Computed values

Crystal; Space group; Theory; Result; experiment
LaMnO₅As; #2; r2SCAN meta-GGA; "theoretical density 4.81 g/cm^3; ΔE vs. competing phases 142 meV atom⁻¹; cohesive energy (E_coh) 5.35 eV atom⁻¹"; -
ZnSr₂TeO₆; #12; r2SCAN meta-GGA; cell volume per atom 12.6 A^3/atom; -
8H-ZnS; -; r2SCAN+rVV10, averaged at 300 K; direction-averaged hole mass 1.10 m0; ZnS (phase not stated): hole mass 0.58 m_e
Fe₁₀OF₁₉; #38; r2SCAN+U; ΔEf -2.48 eV atom⁻¹; -
La2Sn2SiO9; C2/m; r2SCAN meta-GGA; "EST(h⁺) 0.99 eV; ε_STH − ε_VBM 2.48 eV"; -
Sr₂O₂F₂; #12; derived from HSE06, and from the study of doping limits (r2SCAN, against HSE06's band edges); width of the Fermi-level window between the doping limits 1.87 eV; -
ordered AgAlTe₀.₅S₁.₅; #5; r2SCAN meta-GGA; ΔEf -0.77 eV atom⁻¹; -
MgCdSeS; P3m1; HSE06 hybrid DFT; calculated E_gap 2.72 eV; -